Formula & Space group & Case & Functional & Remark & Classical thermal barrier for hole capture from the 1D configuration-coordinate model, starting charge state -1 [eV] & Marcus barrier height for hole trapping at the defect with charge -1 [eV] \\
\hline
β-Si3N4 & P63/m & Ga on Si's site, net spin 1 μB at charge 0 and 0 μB at charge -1 & HSE06 hybrid DFT & from an extrapolated curve; such barriers missed their lab check, and real ones can be far lower & 0.00 & 0.01 \\